Calculated properties

| Formula | Symmetry | System | Functional | Remark | Result |
|---|---|---|---|---|---|
| MgZnO2 | Pmc21 | Pt on Zn's site, an ordered alloy | r²SCAN | - | minimum Pt–O interatomic distance in charge state -1 2.03 angstrom; off-center displacement of Pt (charge state -1) 0.72 angstrom; minimum Pt–O interatomic distance in charge state -2 2.05 angstrom; off-center displacement of Pt (charge state -2) 0.91 angstrom |
| cubic La2O3 | Ia-3 | Pt on La's site, on the 24d site with 6 O neighbours at a mean 2.45 Å | DD-RSH-CAM | this charge state isn't settled | minimum Pt–O interatomic distance in charge state +1 2.09 angstrom; off-center displacement of Pt (charge state +1) 0.12 angstrom; minimum Pt–O interatomic distance in charge state 0 1.95 angstrom; off-center displacement of Pt (charge state 0) 0.80 angstrom; minimum Pt–O interatomic distance in charge state -1 2.06 angstrom; off-center displacement of Pt (charge state -1) 1.07 angstrom |
| cubic perovskite SrTiO3 | - | Pt in an interstitial position | HSE06 | - | minimum Pt–O interatomic distance in charge state +4 1.91 angstrom; minimum Pt–O interatomic distance in charge state +3 1.91 angstrom; minimum Pt–O interatomic distance in charge state +2 2.01 angstrom |